Relaxed structures from a DFT study of a free-standing (100) film of 6 cation layers cut from rutile (P42/mnm) SnO2; 2×1 cell, with 3 HF taken up on each face per 30 Å² cell

They can include metastable forms, forms that only their symmetry keeps from distorting, and reference structures, such as a clean host or a free molecule. Many lattices were held, and may come from another functional. Learned potentials proposed many of the starting structures, and made any amorphous part.

A film (6 F, 6 H, 24 O and 12 Sn atoms), relaxed in r2SCAN+rVV10:
48
Lattice="6.4011 0 0 0 4.7479 0 0 0 32" pbc="T T F"
F 5.213 2.566 6.987
H 5.727 1.957 7.511
H 4.807 3.429 8.259
F 0.126 1.424 8.718
F 3.079 1.525 8.821
H 1.687 2.88 8.954
O 1.608 3.843 9.107
O 4.79 3.914 9.125
Sn 3.189 0.033 10.075
Sn 0.001 4.737 10.083
O 4.808 0.87 11.034
O 1.577 0.862 11.056
O 6.394 3.247 11.482
O 3.192 3.266 11.485
Sn 1.594 2.367 12.448
Sn 4.791 2.366 12.436
O 3.194 1.463 13.38
O 6.391 1.472 13.389
O 1.592 3.836 13.877
O 4.793 3.836 13.872
Sn 3.194 4.743 14.813
Sn 6.392 4.745 14.813
O 1.593 0.905 15.747
O 4.792 0.903 15.75
O 3.194 3.278 16.249
O 6.392 3.278 16.248
Sn 1.592 2.371 17.183
Sn 4.794 2.369 17.185
O 3.192 1.464 18.121
O 6.394 1.462 18.124
O 1.591 3.846 18.608
O 4.795 3.838 18.618
Sn 3.194 4.742 19.549
Sn 6.392 4.741 19.561
O 1.594 0.874 20.516
O 4.793 0.893 20.512
O 3.178 3.238 20.942
O 0.008 3.245 20.963
Sn 1.602 2.365 21.914
Sn 4.79 2.409 21.922
O 3.209 1.472 22.893
O 6.391 1.54 22.87
H 3.289 0.508 23.045
F 4.682 3.902 23.177
F 1.726 3.8 23.28
H 0.008 1.06 23.739
H 0.934 4.341 24.489
F 0.425 0.207 25.013

A film (6 F, 6 H, 24 O and 12 Sn atoms), relaxed in r2SCAN+rVV10:
48
Lattice="6.4011 0 0 0 4.7479 0 0 0 32" pbc="T T F"
O 4.795 2.608 7.022
H 4.035 2.031 7.214
H 5.554 2.029 7.215
H 4.796 3.344 8.233
F 0.11 1.234 8.541
F 3.082 1.233 8.54
F 1.596 3.735 9.206
O 4.797 3.795 9.195
Sn 3.209 0.014 10.043
Sn 6.384 0.014 10.043
O 1.596 0.892 10.964
O 4.797 0.937 10.966
O 0.007 3.297 11.474
O 3.186 3.297 11.474
Sn 1.596 2.372 12.402
Sn 4.797 2.39 12.399
O 3.198 1.464 13.328
O 6.395 1.464 13.328
O 1.596 3.834 13.85
O 4.797 3.84 13.845
Sn 3.195 0.006 14.774
Sn 6.398 0.007 14.774
O 1.596 0.923 15.703
O 4.797 0.921 15.704
O 3.198 3.295 16.218
O 6.395 3.293 16.215
Sn 1.595 2.384 17.146
Sn 4.798 2.38 17.147
O 3.195 1.472 18.081
O 6.397 1.472 18.085
O 4.798 3.847 18.583
O 1.594 3.856 18.573
Sn 3.198 0.006 19.512
Sn 6.395 0.004 19.525
O 1.597 0.887 20.477
O 4.796 0.907 20.474
O 0.011 3.257 20.928
O 3.181 3.251 20.907
Sn 1.605 2.376 21.877
Sn 4.793 2.421 21.886
O 6.393 1.553 22.835
O 3.212 1.483 22.853
H 3.293 0.519 23.007
F 4.685 3.914 23.141
F 1.728 3.811 23.244
H 0.011 1.071 23.703
H 0.934 4.35 24.454
F 0.424 0.215 24.978

A film (6 F, 6 H, 24 O and 12 Sn atoms), relaxed in r2SCAN+rVV10:
48
Lattice="6.4011 0 0 0 4.7479 0 0 0 31.9" pbc="T T F"
O 4.802 2.604 7.01
H 4.045 2.023 7.202
H 5.564 2.028 7.197
H 4.804 3.336 8.224
F 0.116 1.217 8.523
F 3.09 1.215 8.522
F 1.604 3.723 9.197
O 4.804 3.782 9.188
Sn 3.217 0.005 10.031
Sn 6.392 0.005 10.031
O 1.604 0.887 10.949
O 4.804 0.931 10.952
O 0.015 3.291 11.466
O 3.193 3.291 11.466
Sn 1.604 2.364 12.39
Sn 4.805 2.381 12.388
O 0.002 1.452 13.313
O 3.206 1.453 13.314
O 1.604 3.823 13.842
O 4.805 3.828 13.838
Sn 0.005 4.746 14.763
Sn 3.204 4.747 14.763
O 1.604 0.921 15.686
O 4.805 0.919 15.686
O 0.003 3.293 16.213
O 3.205 3.294 16.212
Sn 1.605 2.374 17.136
Sn 4.804 2.372 17.136
O 3.204 1.449 18.057
O 0.004 1.455 18.061
O 1.603 3.828 18.585
O 4.807 3.827 18.585
Sn 0.004 0.008 19.511
Sn 3.205 4.738 19.508
O 1.615 0.917 20.433
O 4.794 0.917 20.433
O 0.004 3.305 20.946
O 3.205 3.26 20.949
Sn 1.591 2.38 21.868
Sn 4.818 2.38 21.867
O 0.004 1.41 22.712
F 3.205 1.351 22.703
F 1.717 3.594 23.375
F 4.692 3.594 23.374
H 0.004 0.963 23.676
H 0.764 4.4 24.701
H 5.646 4.399 24.699
O 0.004 0.23 24.89
